{"formula": "wurtzite AlN", "sg": "P63mc", "case": "Sc on Al's site next to interstitial H, charge 0, spin 1/2, about Cs symmetry, nucleus: Al with 4 N at 1.87 to 1.89 Å, 3.98 Å from the atom with the most spin", "xc": "DFT-HSE06", "remark": "this charge is never the stable one; the isotropic part lacks core polarization", "isotropic hyperfine parameter a for ²⁷Al [MHz]": 24.8, "²⁷Al dipolar hyperfine coupling b (A_∥ = a_iso + 2b) [MHz]": 2.57}